{"formula": "CCCHCHCHCHCO adsorbed on Cu(111)", "xc": "rev-vdW-DF2", "net Bader charge of the adsorbate [e]": -0.90, "ΔΦ_ads at an area of 0.9 nm² per adsorbate [eV]": -0.81, "upper end of the adsorbate's harmonic vibrational spectrum [cm^-1]": 3072}